Computed values

r2SCAN+U+rVV10 predicts that VSiF7 (P1) has a ΔEf of -3.3 eV/atom. r2SCAN+rVV10 gives FrNdCdPo2Te (Cmcm) a D_calc of 7.08 g cm⁻³ and a decomposition energy ΔEd (compound minus competing phases) of -5 meV/atom.